ωB97M-V//ωB97X-D3(BJ) gives the gas-phase dissociation BEt2Cl → BEt2 + Cl (remark: not checked against measurements) a bond dissociation energy at 0 K of 5.44 eV.

rev-vdW-DF2 gives the reaction CH<sub>3</sub>CHC(O)CHCHCHCH* + O* → CH<sub>3</sub>CHC(O)CHCHCHC* + OH* on the Rh(111) surface a carbon-hydrogen distance in the activated complex (bond being broken) of 1.43 Å, a H-O bond length in the transition state (forming bond) of 1.25 Å, an imaginary frequency of the transition state (magnitude, rigid slab) of 1679 cm-1, a Q<sub>ads</sub>^TS (Bader, net) of -1.26 e and a zero-point energy contribution to the forward activation barrier of -0.15 eV.

r2SCAN meta-GGA gives slip by 1/3[11-2-3] on (01-11) in TiB<sub>2</sub> in No. 191 (cut between adjacent atomic planes with a spacing of 1.35 Å) a magnitude of the slip vector of 4.419 Å.

r2SCAN meta-GGA gives W substituting for Al at the Σ3 (112)[1-10] symmetric tilt grain boundary in CsCl-type RuAl (substituting on the most compressed Al site, one solute atom per 0.87 nm²) (remark: not checked against measurements; the host has moments that may be an artifact) a ΔE<sub>seg</sub> from a substitutional site in bulk RuAl (negative = attractive) of 0.12 eV.

HSE06 on r2SCAN+rVV10 geometries predicts that zinc blende AlN with Sc on 4.17% of the cation sites (stress-free, one quasi-random Al46Sc2N48 cell) (remark: not checked against measurements) has a relative energy with respect to the wurtzite phase of 58.6 meV per formula unit.

rev-vdW-DF2//r2SCAN+rVV10 predicts that the reaction [C6H5N]H* + Ru(EtCp)(NC4H4) → [C6H5N]Ru(NC4H4)* + EtCpH (Ru(EtCp)(NC4H4) = (ethylcyclopentadienyl)(pyrrolyl)ruthenium) at a full inhibitor layer of aniline (bound by aniline → C6H6N* + ½ H2; 1.9 per nm²) on clean ruthenium (0001) surface (1.57 nm² of surface per supercell) (remark: not checked against measurements; other bonds change too) has a reaction energy before product desorption, relative to the separated reactants of -0.27 eV and a reaction energy from the separated reactants to the separated products of -0.02 eV.

transition-state theory on rev-vdW-DF2//r2SCAN+rVV10 gives butanoic acid adsorbed on methylated amorphous SiO2 (a model of SiOCH), with 2.8 Si-CH3 and 1.4 OH per nm² (1.45 nm² cell, gas at 10 Pa) (remark: not checked against measurements; one patch of a glass that a learned potential made; the slab may have a lower form) a log10(equilibrium coverage) of the molecularly adsorbed species at 250 °C, as a fraction of sites and with reactions neglected of -5.7.

r2SCAN+rVV10 on rev-vdW-DF2 geometries gives an ordered monolayer of the phosphonic acid C6H6F9O3P (R-PO(OH)2 → RPO3H* + ½ H2, R = 1H,1H,2H,2H-perfluorohexyl) on bare W(110) substrate (remark: not checked against measurements; a small difference, which magnifies errors) a differential reaction energy per molecule from 2.36 to 2.83 molecules/nm² (negative = favorable) of -3.4 eV and a differential reaction energy per molecule from 2.83 to 3.54 molecules/nm² (negative = favorable) of -3.8 eV.